First-principles data

## NF₃/Si(100)-(2×1)-H (one H bonded to each dimer atom), molecular adsorbate, areal density 0.85 nm⁻²
r2SCAN+rVV10 results
remark: not checked against measurements; at best metastable, as a reacted form is lower in r2SCAN+rVV10
adsorption energy, negative when adsorption is favourable: -0.17 eV

## CH₃OH on the (111) surface of molybdenum
optB88-vdW//rev-vdW-DF2 results
remark: the same calculation in rev-vdW-DF2 missed its lab check
surface binding energy of the adsorbate, Eb (negative if bound): -0.93 eV
E_form (ref. CH₄(g), H₂O(g), H₂(g)): 0.22 eV

## AlEt3 adsorbed on bare α-quartz SiO2(0001), closed by siloxane bridges, coverage 0.70 per nm², intact
RPBE-D3//r2SCAN+rVV10 results
remark: not checked against measurements; counts from the monomer, though the vapour can be largely dimers
adsorption energy, negative when adsorption is favourable: -0.62 eV

## SiH(NMe2)3 adsorbed on bare Si0.5Ge0.5(100), with buckled dimers (p(2×2)), molecular adsorbate, areal density 0.82 nm⁻²
ωB97M-V//r2SCAN+rVV10 results
remark: the same calculation in r2SCAN+rVV10 missed its lab check; one random arrangement of the alloy
adsorption energy, negative when adsorption is favourable: -2.05 eV